Computed values

At the r2SCAN level, orthorhombic Ba4Pd2CuAuP4 in #44 shows a mean interatomic distance between gold and its 3 nearest neighbouring atoms of 2.530 Å.